Pu2C3-type gadolinium sesquicarbide
functional: HSEsol
density of states N(E) averaged over approximately EF ± 0.4 eV: 0.285 states/eV per atom
spin polarisation of the electronic states near the Fermi level: -27.82 %
maximum local spin moment: 7.012 Bohr magnetons

Nb5Ge2Sb in I4/mcm
functional: rev-vdW-DF2
density of states N(E) averaged over approximately EF ± 0.4 eV: 0.590 states/eV per atom

TiS (titanium monosulfide) in P-6m2, No. 187
functional: r2SCAN
density of states N(E) averaged over approximately EF ± 0.4 eV: 0.274 states/eV per atom

TiMoS3Se in R3m, No. 160, neutral molybdenum monovacancy (V_Mo), supercell of 24 atoms
functional: LDA
density of states N(E) averaged over approximately EF ± 0.4 eV: 0.516 states/eV per atom